formula & method & energy relative to quartz [kJ/mol per T] \\
\hline
ATO-type SiO2 at 380 K and 4 bar & PBE-D3(BJ) & 8.5 \\